rVV10 gives neutral Cd on the Mg site (Cd_Mg) in SnCd2MgO4 [Amm2] (32-atom cell, chemical potentials of the pure elements) (remark: doubtful: a label or description may not fit the structure that was computed) a formation energy of 3.34 eV. PET-OMat-S+D3(BJ) (machine-learned potential) predicts that neutral interstitial H (H_i) in Al4ScN5 [Cm] (50-atom cell, chemical potentials of the pure elements) has a formation energy of 0.48 eV. r²SCAN+SOC gives a neutral Sn-on-Si antisite (site 5 of 7) in Si7GeSn6 [Imm2] (28-atom cell, from the pure elements) (remark: doubtful: it includes the strain energy of another functional's geometry) a formation energy of 0.09 eV. DFT-PBEsol gives a neutral vacant I site (Va_I) (5-fold site) in vacancy-ordered double perovskite rubidium hexaiodotellurate [P4/mnc] (36-atom cell, chemical potentials of the pure elements) a formation energy of 1.40 eV. PBEsol+D3(BJ) gives a neutral vacant Ga site (Va_Ga) (5-fold site) in Ga9Ag3Sr [P-1] (26-atom cell, chemical potentials of the pure elements) (remark: doubtful: it includes the strain energy of another functional's geometry) a formation energy of 0.85 eV. DFT-PBEsol gives neutral Al on the Eu site (Al_Eu) in Al2EuGe2 [P-3m1] (30-atom cell, chemical potentials of the pure elements) a formation energy of 3.28 eV. DFT-PBEsol gives a neutral vacant Mg site (Va_Mg) in Ni3Mg2Si [R-3m] (24-atom cell, chemical potentials of the pure elements) a formation energy of 2.17 eV. vdW-DF-cx predicts that a neutral Nb vacancy (next to 1 Pd and 7 Ta) in Ta5Nb6Pd [Immm] (24-atom cell, from the pure elements) (remark: doubtful: it includes the strain energy of another functional's geometry) has a formation energy of 3.61 eV. DFT-r2SCAN gives neutral Ag on the Ca site (Ag_Ca) in CuAgYCa [F-43m] (32-atom cell, chemical potentials of the pure elements) a formation energy of 0.69 eV. r²SCAN+D3(BJ) gives a neutral In vacancy in Mg2TiRh4In [P4/mmm] (32-atom cell, from the pure elements) a formation energy of 4.18 eV. SevenNet-0 (machine-learned potential) gives a neutral vacant S site (Va_S) (site 8 of 8) in Zn4CdMg3S8 [Cm] (32-atom cell, chemical potentials of the pure elements) a formation energy of 3.18 eV. DFT (LDA) gives a neutral vacant Y site (Va_Y) in FeYGe2 [R-3m] (32-atom cell, chemical potentials of the pure elements) (remark: not the ground state; doubtful: it includes the strain energy of another functional's geometry) a formation energy of 4.17 eV. SevenNet-l3i5 (machine-learned potential) gives a neutral B interstitial in Ca2Ir3PdGe4 [P-4m2] (30-atom cell, from the pure elements) a formation energy of 0.49 eV. DFT-r2SCAN gives a neutral vacant Ir site (Va_Ir) in Ni3IrY2 [R-3m] (24-atom cell, chemical potentials of the pure elements) a formation energy of 3.15 eV. rev-vdW-DF2 gives a neutral vacant S site (Va_S) (2-fold site) in Sb2S2Se [C2/m] (30-atom cell, chemical potentials of the pure elements) (remark: doubtful: it includes the strain energy of another functional's geometry) a formation energy of 1.57 eV. r²SCAN+D3(BJ) gives a neutral vacant Cl site (Va_Cl) (site 1 of 3) in Ru2Cl5I [Amm2] (32-atom cell, chemical potentials of the pure elements) a formation energy of 2.56 eV.